Within r2SCAN meta-GGA, a neutral vacancy on the silicon sublattice (V_Si) (site 6 of 9) in GeSi9 (Cm) (periodic cell with 30 atoms) is found to have an average outward movement of the atoms coordinating the defect site of -0.575 Å and a maximum host-atom displacement Δr_max of 2.096 Å.
Within DFT (PBEsol), a neutral vacancy on the aluminum sublattice (V_Al) (site 1 of 2) in gallium aluminum antimonide Ga2AlSb3 (P3m1) (periodic cell with 36 atoms) is found to have an average outward movement of the atoms coordinating the defect site of -0.367 Å and a maximum host-atom displacement Δr_max of 0.370 Å.
A neutral vacancy on the selenium sublattice (V_Se) (site 3 of 3) in Ga4SSe3 (P3m1) (periodic cell with 32 atoms) was studied in PBE+D3(BJ), where its average outward movement of the atoms coordinating the defect site equals -0.228 Å and its maximum host-atom displacement Δr_max equals 0.234 Å.
A neutral tungsten-on-tantalum antisite (W_Ta) in tantalum tungsten carbide TaWC2 (Pmm2) (periodic cell with 32 atoms) was studied in r2SCAN meta-GGA, where its average outward movement of the atoms coordinating the defect site equals -0.031 Å and its maximum host-atom displacement Δr_max equals 0.032 Å.
A neutral arsenic-on-indium antisite (As_In) (site 1 of 4) in As7In8P (R3) (periodic cell with 32 atoms) was studied in DFT (PBE), where its average outward movement of the atoms coordinating the defect site equals -0.095 Å and its maximum host-atom displacement Δr_max equals 0.352 Å.
A neutral scandium-on-gallium antisite (Sc_Ga) in scandium gallium aluminum nitride ScGa2Al3N6 (C2/m) (periodic cell with 36 atoms) was studied in DFT (PBE), where its average outward movement of the atoms coordinating the defect site equals 0.043 Å and its maximum host-atom displacement Δr_max equals 0.054 Å.
A neutral Zr vacancy (site 1 of 2) in HfZr3O8 (Amm2) (24-atom cell) was studied in DFT (PBEsol), where its average outward movement of the atoms coordinating the defect site equals 0.058 Å and its maximum host-atom displacement Δr_max equals 0.298 Å.
Within DFT (PBEsol), a neutral vacancy on the titanium sublattice (V_Ti) in rutile O2Ti (P42/mnm) (periodic cell with 24 atoms) is found to have an average outward movement of the atoms coordinating the defect site of 0.199 Å and a maximum host-atom displacement Δr_max of 0.543 Å.